When the band of the antisymmetric Hf-Cl stretch of Cl bonded to Hf (one mode per cell) at the reacting site after the step S-H* + HfCl4 → S-HfCl3* + HCl on (2×1)-reconstructed Ge(100) surface with each dimer capped by one SH and one H and all SH on the same side of the row (1.3 nm² cell) is calculated with r2SCAN+rVV10 (remark: the product may have lower forms), the harmonic wavenumber is 335 cm-1 and the harmonic wavenumber with D in place of H is 335 cm-1.
When HF-induced splitting of Ge(SiH3)2(OH)-SiH3 (SiGe model cluster) at its Ge–Si bond with H3O⁺ as co-reactant under aqueous conditions (3 further explicit waters, etchant at 1 mol/L, its parts already together, direct path with no adduct) is calculated with ωB97M-V/C-PCM//B3LYP-D4 (remark: this method missed its lab check; the change with temperature is unreliable; ωB97M-V's barriers for Ge and SiGe are far above those from measured etch rates), the log10 of the Eyring rate per bond in s⁻¹ (80 °C, 1 mol/L of preassociated etchant) is -13.9.
When a Ga atom (bonded to 4 O; 3.50 Å from the defect) at an O vacancy with one H 2.1 Å away (charge -1; as H on metal; the missing O was bonded to 1 In and 2 Ga; the metals nearest to the vacant site are Ga at 1.6 Å, Ga at 1.6 Å, In at 2.3 Å, Ga at 3.5 Å and Ga at 3.8 Å) in amorphous phase of In-Ga-Zn-O with 2:3:1 cation stoichiometry is calculated with r2SCAN meta-GGA (remark: such values missed their lab check; a learned potential made the glass; metals trap two of the electrons, and in HSE06 such forms are almost never as stable as charge +1), the quadrupole coupling C_Q of ⁷¹Ga is 10.2 MHz and the field-gradient asymmetry η is 0.48.
When the Cl–Na complex (Cl_S–Na_Zn) in sphalerite (ZnS) (charge 0, atom: Na with 1 Cl at 2.55 Å and 3 S at 2.56 Å, part of the defect) is calculated with r2SCAN meta-GGA, the Bader charge of Na (ground state) is 0.83 e.
We ran PW6B95-D3(BJ)//ωB97X-D3(BJ) on the gas-phase protolysis Al(C2H5)2I + HI → Al(C2H5)I2 + C2H6 (remark: the same calculation in ωB97M-V missed its lab check on activation energies) and found that its activation enthalpy at 298 K (from separated reactants, singlet path) is -0.4 kJ/mol.
We ran r2SCAN+rVV10 on 4H-SiC(0001) with each top Si singly capped by H, 6.1 H per nm² of which are replaced by Br (0.98 nm² cell) (remark: on the hexagonally stacked one of this polytype's two terraces; this method missed its lab check on level shifts) and found that its shift of the vacuum level from the unmodified surface (against the potential deep in the slab) is 0.48 eV.
We ran PBE0-D3(BJ)//ωB97X-D3(BJ) on gas-phase dissociative electron capture by [TiCl4(py)] producing Cl⁻ and neutral [TiCl3(py)] (py: pyridine) (remark: not checked against measurements) and found that its thermochemical threshold energy at 0 K is -0.51 eV.
We ran ωB97X-D3(BJ) on the transition state of the gas-phase addition MoO2Cl2 + SiCl(CH3)3 → MoO(Si(CH3)3(O))Cl3 (singlet path) and found that its Si-Cl distance (breaking bond) is 2.47 Å, its Si-Cl Mayer bond order (breaking bond) is 0.48, its Mo-Cl distance (forming bond) is 2.49 Å, its Mo-Cl Mayer bond order (forming bond) is 0.65, its Si-O distance (forming bond) is 1.99 Å and its Si-O Mayer bond order (forming bond) is 0.48.
We ran ωB97M-V/SMD//B3LYP-D4 on the wet-etch step in which aqueous HF2⁻ breaks the Si-O bond of the SiO2 cluster model Si(OSiH3)(OH)2-OSiH3 (6 further explicit waters, etchant at 1 mol/L, associative path) (remark: this method missed its lab check) and found that its electronic energy of the reactant complex relative to the separated reactants is -44.4 kJ/mol, its electronic energy of the first transition state relative to the separated reactants (Si-F forms) is -30.4 kJ/mol, its electronic energy of the first intermediate relative to the separated reactants (adduct) is -37.5 kJ/mol, its electronic energy of the second transition state relative to the separated reactants (H transfer) is -34.3 kJ/mol, its electronic energy of the second intermediate relative to the separated reactants (adduct) is -42.8 kJ/mol and its electronic energy of the third transition state relative to the separated reactants (Si-O breaks) is -40.2 kJ/mol.
We ran PBEsol on HSE06 geometries on In on Hf's site in HfO2 in Pca21 (charge 0, spin 1/2, about C1 symmetry, nucleus: O with 3 Hf at 2.10 to 2.22 Å and 1 O at 2.32 Å, 2.32 Å from the atom with the most spin) (remark: a lower, rearranged state exists; the electron may be partly the host's own) and found that its isotropic ¹⁷O hyperfine coupling a is -29.4 MHz, its axial ¹⁷O hyperfine coupling b (A∥ = a + 2b) is -56.2 MHz, its quadrupole coupling eQVzz/h of ¹⁷O is -4.76 MHz and its net spin on the atom (in its Voronoi cell) is 0.362 electrons.
We ran r2SCAN meta-GGA on Pd interstitial in a-W50Si20N30 (relaxed from the largest voids, mean over sites) (remark: not checked against measurements; a learned potential made the glass) and found that its solution energy (against bulk Pd) is 0.12 eV.
We ran ωB97M-V/C-PCM//B3LYP-D4 on the aqueous cleavage of the Si-Si bond of Si(OH)3-SiH2PH2 (a cluster model of phosphorus-doped silicon) by water (3 further explicit waters, in pure water, associative path) (remark: this method missed its lab check) and found that its Gibbs energy of the reactant complex relative to the separated reactants (25 °C) is 8.9 kJ/mol, its Gibbs energy of the first intermediate relative to the separated reactants (adduct, 25 °C) is 56.0 kJ/mol, its Gibbs energy of the second transition state relative to the separated reactants (Si-Si breaks and H transfer, 25 °C) is 99.9 kJ/mol, its Gibbs energy of the second intermediate relative to the separated reactants (with the bond broken and a new group on the center, 25 °C) is 76.4 kJ/mol and its Gibbs energy of the product complex relative to the separated reactants (25 °C) is -98.5 kJ/mol.